Computed values

We ran PET-OMat-S (machine-learned potential) on the Cd_K defect in rhombohedral potassium niobium oxide (R3m, No. 160) (1 in 7) and found that its energy of substitution is 3.05 eV.